First-principles data

With r2SCAN meta-GGA, we obtain for Ti (P63/mmc) a mean Bader basin volume (Ti) of 17.3 Å³.